Crystal & Symmetry & System & experiment & Theory & Remark & m$_{e}$* [m₀] \\
\hline
Al$_{5}$GaAs$_{4}$Sb$_{2}$ & No. 1 & -1% (100) biaxial strain & - & PBE & - & 0.09 \\
ZnSnN$_{2}$ (zinc tin nitride) & No. 166 & in the ZnGeN$_{2}$ lattice & - & PBEsol & - & 0.30 \\
Na$_{2}$Te (sodium telluride) & No. 225 & - & - & PBEsol & - & 0.21 \\
ordered PbZr$_{0.5}$Ti$_{0.5}$O$_{3}$ & No. 38 & uniaxially strained by +1% along [010] & - & LDA & - & 0.31 \\
Ba4HfZrTi2O12 & I4/mmm & -0.5% biaxial strain in the (001) plane & - & PBEsol & - & 0.60 \\
InSbSe$_{2}$Te & - & two-dimensional structure & - & PBEsol & - & 0.25 \\
ScAlO$_{3}$ (scandium aluminum oxide) & No. 155 & - & - & PBEsol & - & 1.81 \\
Cs$_{2}$NaAuCl$_{6}$ (cesium sodium gold chloride) & No. 139 & - & - & PBE+D3(BJ) & - & 1.43 \\
WMoS3Se & P3m1 & -1% biaxial strain in the (0001) plane & - & optB88-vdW & - & 0.59 \\
GaBCO & - & two-dimensional structure & - & GLLB-SC & - & 0.55 \\
ordered In$_{0.375}$Al$_{0.625}$N & No. 8 & - & - & PBEsol & - & 0.21 \\
hexagonal K$_{3}$Sb & - & pressure: 4 GPa & - & r2SCAN & - & 0.21 \\
PtPdSe2S2 & P21/c & - & - & PBEsol & doubtful: the k-points may have missed a band edge, or a crossing of bands & 0.61 \\
ScTaO4 & P-4m2 & - & - & revPBE & doubtful & 0.68 \\
6H-SiC & - & - & electron mass 0.61 m_e (6H) & WC & - & 0.49 \\
ordered Ga$_{1.5}$Al$_{0.5}$O$_{3}$ & No. 146 & +0.8% (0001) biaxial strain & - & r2SCAN+D4 & - & 0.29 \\
half-Heusler ZrCoAs & - & - & - & PBE & doubtful & 2.38 \\
Al$_{3}$PAs$_{2}$ & No. 44 & in the Ga$_{3}$PAs$_{2}$ lattice & - & PBEsol & doubtful & 0.31 \\
CsBr (cesium bromide) & No. 221 & in the TlBr lattice & - & optB86b-vdW & - & 0.46 \\
monoclinic ZrO$_{2}$ & - & uniaxial [001] strain of +2%, laterally clamped & - & PBE & - & 1.61 \\
SrPbTi$_{2}$O$_{6}$ (strontium lead titanium oxide) & No. 25 & applied [001]–[100] shear of +3% & - & r2SCAN & doubtful & 0.78 \\
La$_{2}$ScInO$_{6}$ (lanthanum scandium indium oxide) & No. 14 & -2.4% (001) biaxial strain & - & PBEsol & - & 1.01 \\
SnGe$_{2}$N$_{4}$ & No. 74 & - & - & PBE & - & 0.16 \\
ordered ZnCl$_{1.5}$Br$_{0.5}$ & No. 156 & - & - & LDA & - & 0.31 \\
Cd$_{2}$VAsO$_{7}$ & No. 12 & C2/m atomic arrangement with 100% mixed pairs & - & PBEsol+U & - & 0.87 \\
Ge3Zn5O8 & Pm & - & - & PBE & - & 0.60 \\
InS (indium sulfide) & - & two-dimensional structure, uniaxial ΔL/L$_{0}$ = +0.8% along the in-plane direction orthogonal to a shortest lattice vector & - & r2SCAN & - & 0.25 \\
MgZn4O5 & R3m & +1% biaxial strain in the (10-10) plane & - & PBEsol & - & 0.17 \\
SnF2Br2 & Cmmm & +2.4% biaxial strain in the (010) plane & - & LDA & - & 0.41 \\
Ba2S3 & I41md & +4.5% uniaxial strain along [001], other dimensions held & - & GLLB-SC & doubtful & 0.70 \\
Hf$_{2}$ZrS$_{6}$ (hafnium zirconium sulfide) & - & two-dimensional structure, biaxial strain ε$_{∥}$ = -0.75% & - & PBE & doubtful & 0.43 \\
SnPb$_{3}$O$_{4}$ (tin lead oxide) & No. 107 & -2.4% (001) biaxial strain & - & SCAN & - & 0.33 \\